{"formula": "Ba₃W₂O₉", "sg": "R-3c", "xc": "r2SCAN meta-GGA", "band gap pressure coefficient [meV/GPa]": 2.0, "calculated derivative of the band gap with respect to ln V [eV]": -0.15, "calculated direct band gap deformation potential ∂E_g,dir/∂ln V [eV]": -0.03, "B [GPa]": 76.1}
{"formula": "NiC₆N₂H₄Br₂", "sg": "Pmc2₁", "xc": "r2SCAN+rVV10", "band gap pressure coefficient [meV/GPa]": -109, "calculated derivative of the band gap with respect to ln V [eV]": 1.73, "calculated direct band gap deformation potential ∂E_g,dir/∂ln V [eV]": 1.00, "logarithmic derivative of the magnetic moment with respect to volume": 0.01, "B [GPa]": 15.8}
{"formula": "C₈H₈O₁₄P₂Sn₄", "sg": "P2₁/c", "xc": "r2SCAN+rVV10", "band gap pressure coefficient [meV/GPa]": -158, "calculated derivative of the band gap with respect to ln V [eV]": 3.28, "calculated direct band gap deformation potential ∂E_g,dir/∂ln V [eV]": 2.68, "B [GPa]": 20.7}
{"formula": "Ba₃La₂Ti₂Nb₂O₁₅", "sg": "P-3m1", "xc": "r2SCAN meta-GGA", "band gap pressure coefficient [meV/GPa]": 17.2, "calculated derivative of the band gap with respect to ln V [eV]": -2.37, "B [GPa]": 138}
{"formula": "MgTaF₆", "sg": "C2/m", "xc": "r2SCAN meta-GGA", "band gap pressure coefficient [meV/GPa]": 45.3, "calculated derivative of the band gap with respect to ln V [eV]": -0.83, "calculated direct band gap deformation potential ∂E_g,dir/∂ln V [eV]": -0.32, "logarithmic derivative of the magnetic moment with respect to volume": 0.02, "B [GPa]": 18.3}
{"formula": "PbZrO₄", "sg": "I4₁/a", "xc": "r2SCAN meta-GGA", "band gap pressure coefficient [meV/GPa]": 32.8, "calculated derivative of the band gap with respect to ln V [eV]": -5.56, "calculated direct band gap deformation potential ∂E_g,dir/∂ln V [eV]": -5.56, "B [GPa]": 169}
{"formula": "Ba₄SiAs₄", "sg": "P4₂/nmc", "xc": "r2SCAN+rVV10", "band gap pressure coefficient [meV/GPa]": -30.6, "calculated derivative of the band gap with respect to ln V [eV]": 1.25, "calculated direct band gap deformation potential ∂E_g,dir/∂ln V [eV]": 0.93, "B [GPa]": 40.8}
{"formula": "YIrZn4", "sg": "F-43m", "xc": "r2SCAN meta-GGA", "band gap pressure coefficient [meV/GPa]": 14.8, "calculated derivative of the band gap with respect to ln V [eV]": -1.97, "calculated direct band gap deformation potential ∂E_g,dir/∂ln V [eV]": -1.01, "B [GPa]": 133}
{"formula": "Ag₃Mg₂RuO₆", "sg": "C2/m", "xc": "r2SCAN meta-GGA", "band gap pressure coefficient [meV/GPa]": -6.0, "calculated derivative of the band gap with respect to ln V [eV]": 0.73, "calculated direct band gap deformation potential ∂E_g,dir/∂ln V [eV]": 0.74, "logarithmic derivative of the magnetic moment with respect to volume": 0.06, "B [GPa]": 123}
{"formula": "YBiOS2", "sg": "P4/nmm", "xc": "r2SCAN+rVV10", "band gap pressure coefficient [meV/GPa]": -34.7, "calculated derivative of the band gap with respect to ln V [eV]": 2.38, "calculated direct band gap deformation potential ∂E_g,dir/∂ln V [eV]": 2.42, "B [GPa]": 68.5}
{"formula": "Na₂SnF₆", "sg": "P4₂/mnm", "xc": "r2SCAN meta-GGA", "band gap pressure coefficient [meV/GPa]": 52.9, "calculated derivative of the band gap with respect to ln V [eV]": -2.18, "calculated direct band gap deformation potential ∂E_g,dir/∂ln V [eV]": -2.18, "B [GPa]": 41.3}
{"formula": "Ag₂AsS₂", "sg": "Pc", "xc": "r2SCAN meta-GGA", "band gap pressure coefficient [meV/GPa]": -9.1, "calculated derivative of the band gap with respect to ln V [eV]": 0.41, "calculated direct band gap deformation potential ∂E_g,dir/∂ln V [eV]": -0.04, "B [GPa]": 44.8}